Computed values

With DFT-PBEsol, we obtain for Ni3Co (I4/mmm, #139) (+3% [001] uniaxial strain) a calculated band gap of 0.0 eV.

With DFT (LDA), we obtain for BaNi2AsBi (I4mm) a calculated band gap of 0.0 eV.

With DFT-PBE, we obtain for SrCaMn2Bi4 (P4mm) (-1.2% uniaxial strain along [100]) (remark: not the ground state) a calculated band gap of 0.0 eV.

With DFT (LDA), we obtain for zinc-blende gallium arsenide (under biaxial strain of +1.5% in the (110) plane, other dimensions fixed) (remark: doubtful: the gap is so narrow that the bands may be crossed or inverted) a calculated band gap of 0.1 eV. As measured, unstrained GaAs (sphalerite, F-43m) has a band gap of 1.43 eV (at Γ).

Calculations on HgLiCl3 (Pm-3m, #221) with TPSS yield a calculated band gap of 0.0 eV.

Calculations on VHf2AlO8 (I-4, #82) with DFT-r2SCAN yield a calculated band gap of 2.0 eV.

With DFT-PBE, we obtain for Ti12BCSi4 (P-62m, #189) (under biaxial strain of +0.8% in the (0001) plane) a calculated band gap of 0.0 eV.

Calculations on pyrite-type magnesium fluoride with HSE06@PBE yield a calculated band gap of 9.0 eV. Experimentally, MgF2 (P42/mnm) has a band gap of 12.2 eV.

Calculations on ZnCd2MgTe4 (Cm, #8) with vdW-DF-C09 yield a calculated band gap of 1.1 eV.

Calculations on AlSc2N3 (Immm, #71) (under biaxial strain of +1% in the (001) plane) with optB88-vdW yield a calculated band gap of 0.6 eV.

With HSE06@PBE, we obtain for CaZrO3 (P4mm) (on the lattice of PbZrO3) a calculated band gap of 5.0 eV.

Calculations on lutetium niobate (LuNbO4) (P2/c, #13) (under biaxial strain of +1.5% in the (001) plane, other dimensions fixed) with DFT-PBEsol yield a calculated band gap of 3.4 eV.